PBEsol gives Cu2HgSnS4 [I-4] an average volume per atom of 20.8 Å^3/atom.